TaNbN2 in Pmm2 by r2SCAN (remark: doubtful: it includes the strain energy of another functional's geometry) => energy relative to the P-6m2 order with 25% unlike pairs -0.894 meV/atom